Computed values

With PBEsol, we obtain for La2ScFeO6 (P-6m2) a magnetic moment of 0.50 μ_B/atom.